Calculated properties

Within r2SCAN+rVV10, sodium barium lanthanum chloride (NaBaLaCl₆) (space group P3) is found to have a lowest optical vibration at Γ of 69 cm⁻¹, a highest vibration at Γ, with the longitudinal shift of 244 cm⁻¹ and a mean frequency of the polar vibrations of 133 cm⁻¹.
Within r2SCAN+rVV10, Cs2SiAs2 (space group Ibam) is found to have a lowest optical vibration at Γ of 43 cm⁻¹ and a highest vibration at Γ, with the longitudinal shift of 409 cm⁻¹.
Within r2SCAN+rVV10, BiSeI (space group Pnma) is found to have a lowest optical vibration at Γ of 23 cm⁻¹ and a highest vibration at Γ, with the longitudinal shift of 194 cm⁻¹.
Within r2SCAN+rVV10, Nd₃AgSiS₇ (space group P6₃) is found to have a lowest optical vibration at Γ of 36 cm⁻¹, a highest vibration at Γ, with the longitudinal shift of 568 cm⁻¹ and a mean frequency of the polar vibrations of 158 cm⁻¹.
silver rhenium oxide (AgReO₄) (space group I4₁/a) was studied in r2SCAN+rVV10, where its lowest optical vibration at Γ equals 66 cm⁻¹, its highest vibration at Γ, with the longitudinal shift equals 955 cm⁻¹ and its least principal static permittivity equals 7.36.
AgSbS₂ (space group Cmc2₁) was studied in r2SCAN+rVV10, where its lowest optical vibration at Γ equals 37 cm⁻¹ and its highest vibration at Γ, with the longitudinal shift equals 315 cm⁻¹.
PbGeBr₂Cl₂ (space group Pm) was studied in r2SCAN+rVV10, where its lowest optical vibration at Γ equals 45 cm⁻¹, its highest vibration at Γ, with the longitudinal shift equals 277 cm⁻¹, its total width of the hyperbolic ranges equals 173 cm⁻¹ and its lowest polar vibration equals 45 cm⁻¹.
Within r2SCAN+rVV10, TlYTe2 (space group R-3m) is found to have a lowest optical vibration at Γ of 46 cm⁻¹ and a top vibration frequency of 195 cm⁻¹.
Within r2SCAN+rVV10, AlSb2S4Cl (space group C2/m) is found to have a lowest optical vibration at Γ of 55 cm⁻¹, a highest vibration at Γ, with the longitudinal shift of 385 cm⁻¹ and a mean frequency of the polar vibrations of 98 cm⁻¹.
Li2MgSi (space group P63mc) was studied in DFT-LDA, where its lowest optical vibration at Γ equals 119 cm⁻¹, its highest vibration at Γ, without the longitudinal shift equals 449 cm⁻¹ and its root-mean-square frequency of the vibrations equals 291 cm⁻¹.
Within r2SCAN+rVV10, lanthanum rhodium selenide (LaRhSe) (space group F4̄3m) is found to have a lowest optical vibration at Γ of 72 cm⁻¹ and a top vibration frequency of 182 cm⁻¹.
Tl₂HgGeTe₄ (space group I4̄2m) was studied in r2SCAN+rVV10, where its lowest optical vibration at Γ equals 22 cm⁻¹ and its highest vibration at Γ, with the longitudinal shift equals 223 cm⁻¹.
Within r2SCAN+rVV10, elpasolite Cs₂LiYBr₆ is found to have a lowest optical vibration at Γ of 22 cm⁻¹ and a highest vibration at Γ, with the longitudinal shift of 248 cm⁻¹.
Ta(TeO3)2Cl (space group P-1) was studied in r2SCAN+rVV10, where its lowest optical vibration at Γ equals 39 cm⁻¹, its highest vibration at Γ, with the longitudinal shift equals 997 cm⁻¹ and its least principal static permittivity equals 12.09.
Within r2SCAN+rVV10, CdAl₂SiAs₄ (space group I4̄2m) is found to have a lowest optical vibration at Γ of 70 cm⁻¹ and a highest vibration at Γ, with the longitudinal shift of 411 cm⁻¹.
lead oxide (PbO) (space group Pnma) was studied in r2SCAN+rVV10, where its lowest optical vibration at Γ equals 16 cm⁻¹ and its highest vibration at Γ, with the longitudinal shift equals 534 cm⁻¹.
Within r2SCAN+rVV10, cinnabar-type HgSe (space group P3₁21) is found to have a lowest optical vibration at Γ of 30 cm⁻¹ and a highest vibration at Γ, with the longitudinal shift of 231 cm⁻¹.
Within r2SCAN+rVV10, HgGaBSe₄ (space group Pc) is found to have a lowest optical vibration at Γ of 37 cm⁻¹ and a highest vibration at Γ, with the longitudinal shift of 604 cm⁻¹.
KLiBe2F6 (space group I41/a) was studied in r2SCAN+rVV10, where its lowest optical vibration at Γ equals 35 cm⁻¹ and its highest vibration at Γ, with the longitudinal shift equals 1017 cm⁻¹.
Within r2SCAN+rVV10, Hg2SiTe4 (space group I-4) is found to have a lowest optical vibration at Γ of 32 cm⁻¹ and a highest vibration at Γ, with the longitudinal shift of 373 cm⁻¹.
RbGeI₃ (space group Cc) was studied in r2SCAN+rVV10, where its lowest optical vibration at Γ equals 28 cm⁻¹, its highest vibration at Γ, with the longitudinal shift equals 173 cm⁻¹ and its mean frequency of the polar vibrations equals 74 cm⁻¹.
Within r2SCAN+rVV10, Re3SnSbAs5 (space group Fmm2) is found to have a lowest optical vibration at Γ of 88 cm⁻¹ and a highest vibration at Γ, with the longitudinal shift of 279 cm⁻¹.
LiZnP (space group F-43m) was studied in r2SCAN+rVV10, where its lowest optical vibration at Γ equals 237 cm⁻¹, its highest vibration at Γ, with the longitudinal shift equals 433 cm⁻¹ and its mean frequency of the polar vibrations equals 272 cm⁻¹.
nepheline (NaAlSiO₄) (space group P6₃) was studied in r2SCAN+rVV10, where its lowest optical vibration at Γ equals 67 cm⁻¹ and its highest vibration at Γ, with the longitudinal shift equals 1213 cm⁻¹.
Within r2SCAN+rVV10, Rb2TeI2Cl4 (space group I4/m) is found to have a lowest optical vibration at Γ of 31 cm⁻¹ and a highest vibration at Γ, with the longitudinal shift of 277 cm⁻¹.
LiSiF₅ (space group C2/c) was studied in r2SCAN+rVV10, where its lowest optical vibration at Γ equals 25 cm⁻¹ and its highest vibration at Γ, with the longitudinal shift equals 960 cm⁻¹.
sodium yttrium fluoride (Na₃YF₆) (space group Fm3̄m) was studied in r2SCAN+rVV10, where its lowest optical vibration at Γ equals -143 cm⁻¹ and its highest vibration at Γ, with the longitudinal shift equals 559 cm⁻¹.
TlIClF (space group P2₁/m) was studied in r2SCAN+rVV10, where its lowest optical vibration at Γ equals 20 cm⁻¹ and its highest vibration at Γ, with the longitudinal shift equals 405 cm⁻¹.
AgSb₂Se₃Cl (space group C2/m) was studied in r2SCAN+rVV10, where its lowest optical vibration at Γ equals 21 cm⁻¹ and its highest vibration at Γ, with the longitudinal shift equals 225 cm⁻¹.
lanthanum indium tin telluride (La₃In₃SnTe₇) (space group R3) was studied in r2SCAN+rVV10, where its lowest optical vibration at Γ equals 40 cm⁻¹ and its highest vibration at Γ, with the longitudinal shift equals 151 cm⁻¹.
KSbP₂Se₆ (space group P2₁) was studied in r2SCAN+rVV10, where its lowest optical vibration at Γ equals 35 cm⁻¹, its highest vibration at Γ, with the longitudinal shift equals 524 cm⁻¹ and its mean frequency of the polar vibrations equals 50 cm⁻¹.
rubidium indium aluminum telluride (RbInAl₂Te₄) (space group I422) was studied in r2SCAN+rVV10, where its lowest optical vibration at Γ equals -28 cm⁻¹ and its highest vibration at Γ, with the longitudinal shift equals 340 cm⁻¹.